DFT results

Formula  Symmetry  Case  Theory  Result
Cd3HgZn2S6  P3m1  -  LDA  mean electron effective mass 0.08 m_e
CuInAsCl  I212121  +1.2% biaxial strain in the (001) plane  PBEsol  calculated band gap 0.00 eV